First-principles data

[r²SCAN+rVV10] clean copper (111) surface, inhibitor layer of phenylphosphonic acid (bound by PhPO3H2 → PC6H6O3* + ½ H2), 1.48 nm² cell (remark: this method missed its lab check on layers' densities and losses): reaction energy per additional molecule on increasing the coverage from 4 to 4.7 nm⁻² = -1.53 eV, reaction energy per additional molecule on increasing the coverage from 4.7 to 5.4 nm⁻² = 0.90 eV